## La5IrGa2 intermetallic [Pbam], (100)-oriented surface, t_film = 15.8 Å
r²SCAN results
WF: 2.43 eV

## Ti2Ir2Co2ZnGa [P-4m2]
PBEsol+DMFT results
largest screened d-shell local moment in the paramagnetic phase: 0.466 μB
largest instantaneous d-electron local moment: 1.562 μB